Calculated properties

When a S(O) center in ordered Hf0.5Zr0.5O2 (space group Pc, monoclinic) (at an O site coordinated by 2 Hf and 2 Zr (mean distance 2.19 Å), magnetic moment 0 μB in charge state +6 and 1 μB in charge state +5) is calculated with HISS (remark: it has rearranged away from the named sites; one charge is never the lowest (negative U); an unsure charge correction; a lower structure may be missing; such values missed their lab check), the vertical emission energy if radiative (electron capture at charge +6) is 1.13 eV and the vertical photoionization energy (electron release from charge +5) is 5.69 eV.
We ran HISS on a Tc(In) center in zincblende indium monophosphide (net spin moment: 2 μB for charge +2, 1 μB for charge +1) (remark: such values missed their lab check) and found that its vertical emission energy if radiative (electron capture at charge +2) is 1.54 eV and its vertical photoionization energy (hole release from charge +2) is 0.19 eV.
When a N(O) center in hafnium(IV) oxide (space group Pca2_1, orthorhombic) (O site surrounded by 4 Hf atoms averaging 2.18 Å away, m_tot(q = 0) = 1 μB, m_tot(q = -1) = 0 μB, q = 0 not in its ground-state configuration) is calculated with DFT-r2SCAN (remark: such energies were too low in their lab check), the vertical emission energy if radiative (electron capture at charge 0) is 2.83 eV and the vertical photoionization energy (hole release from charge 0) is 2.10 eV.
When Al on Si's site next to As on Si's site in alpha-quartz SiO2 (space group P3221) (net spin 1 μB at charge +1 and 0 μB at charge 0) is calculated with DD-r²SCAN (remark: such values missed their lab check), the vertical emission energy if radiative (electron capture at charge +1) is 6.63 eV, the vertical photoionization energy (electron release from charge 0) is 9.93 eV, the vertical emission energy if radiative (hole capture at charge 0) is 0.65 eV and the vertical photoionization energy (hole release from charge +1) is 3.95 eV.
We ran DD-r²SCAN on a nearest-neighbor As(N)–N(i) pair in wurtzite gallium mononitride (net spin moment: 1 μB for charge 0, 0 μB for charge -1) (remark: the pair isn't bound at some charges; such values missed their lab check) and found that its vertical emission energy if radiative (electron capture at charge 0) is 0.13 eV, its vertical photoionization energy (electron release from charge -1) is 1.27 eV, its vertical emission energy if radiative (hole capture at charge -1) is 2.42 eV and its vertical photoionization energy (hole release from charge 0) is 3.56 eV.
We ran DD-r²SCAN on a Fe(Ti) center in rutile titanium(IV) oxide (net spin moment: 4 μB for charge 0, 5 μB for charge -1) (remark: depends on the cell's size; such values missed their lab check) and found that its vertical emission energy if radiative (electron capture at charge 0) is 1.48 eV.
When Cd on Si's site in diamond cubic Si (space group Fd-3m) (net spin 3 μB at charge +1 and 2 μB at charge 0) is calculated with DFT-HSE06 (remark: the spin is unsure; such energies were too low in their lab check), the vertical emission energy if radiative (electron capture at charge +1) is 0.83 eV, the vertical photoionization energy (electron release from charge 0) is 1.08 eV, the vertical emission energy if radiative (hole capture at charge 0) is 0.06 eV and the vertical photoionization energy (hole release from charge +1) is 0.31 eV.
We ran DFT-HSE06 on a nearest-neighbor As(C)–V(C) pair in diamond (carbon) (net spin moment: 2 μB for charge +1, 1 μB for charge 0) (remark: such energies were too low in their lab check) and found that its vertical emission energy if radiative (electron capture at charge +1) is 4.64 eV, its vertical photoionization energy (electron release from charge 0) is 4.81 eV, its vertical emission energy if radiative (hole capture at charge 0) is 0.48 eV and its vertical photoionization energy (hole release from charge +1) is 0.65 eV.